Simulation summary

We ran r2SCAN+rVV10 on a slab model of the monoclinic Hf0.5Zr0.5O2 (-111) surface (P21/c, free-standing, 6 cation layers) (Hf and Zr in alternate planes, with 2 H2O taken up on each face, doped with 1 Si for Hf per 44 Å² cell, dopants in the second cation layer at the face with the higher vacuum level before doping) (remark: not checked against measurements) and found that its energy of solution of silicon from α-cristobalite, releasing monoclinic HfO2 is 1.702 eV per Si. When a slab model of the monoclinic HfO2 (111) surface (P21/c, free-standing, 6 cation layers) (bare, 1 Si substituting Hf per 49 Å² of cell area, dopants placed mid-slab) is calculated with one-shot HSE06 on r2SCAN+rVV10 orbitals and geometries (remark: not checked against measurements), the energy of solution of silicon from α-cristobalite, releasing monoclinic HfO2 is 2.417 eV per Si.